First-principles data

compound & space group & case & theory & remark & result \\
\hline
ZrHf2Se3S3 & Cm & - & rMS-RPBEl & doubtful & electron band mass 0.56 m₀ \\
SnPtO4 & Cmmm & (100) surface, 6.5 Å film & rSCAN & - & conduction band minimum below the vacuum level 6.32 eV \\
BAl4PSb2As2 & Pm & - & r2SCAN & - & formation energy from the elements -0.23 eV atom⁻¹ \\
cadmium telluride (CdTe) & Pnma & (0 0 1) facet, film thickness 11.5 Å & HSE06 & - & γ_surf 0.09 J/m^2 \\
lead tin selenide (PbSnSe2) & R-3m & (11-20) facet, film thickness 4.3 Å & HSE06 & - & calculated bandgap energy 1.82 eV \\
LaNiBi intermetallic & F-43m & (1 1 0) facet, film thickness 7.0 Å & BLYP & - & γ_surf 0.64 J/m^2 \\
RuRhPtAl3 intermetallic & Amm2 & neutral vacant aluminum site (next to 6 Al, 2 Pt, 2 Rh and 4 Ru), pure-element reservoirs, 24-atom supercell & r2SCAN-L & doubtful: it includes the strain energy of another functional's geometry & defect formation energy 2.73 eV \\
(1 0 1) L10 VPt surface & - & film thickness 6.6 Å & LDA & doubtful: it includes the strain energy of another functional's geometry & γ_surf 2.78 J/m^2 \\
tantalum titanium oxide (Ta2TiO6) & P42/mnm & - & MACE-MPA-0 (machine-learned potential) & - & polycrystalline shear modulus in the Voigt-Reuss-Hill approximation 76.79 GPa; VRH Young's modulus 204.1 GPa; stiffness matrix element C11 266.1 GPa; stiffness matrix element C12 195.1 GPa; stiffness matrix element C13 146.5 GPa; stiffness matrix element C33 285.9 GPa \\
(0 0 1) pyrite-type GeN2 surface & - & film thickness 4.7 Å & HISS & - & calculated smallest valence-to-conduction band gap at the same k-point 3.610 eV \\
ordered HfS0.2Se1.8 & P3m1 & neutral oxygen interstitial, pure-element reservoirs, 45-atom supercell & MACE-MPA-0+D3(BJ) (machine-learned potential) & - & defect formation energy -2.07 eV \\
V3SnO8 & P1 & Ga substituting for V (site 3 of 3), 1 in 9 & r2SCAN & - & total spin magnetic moment of the cell 7 μ_B; maximum local spin moment 1.153 μ_B \\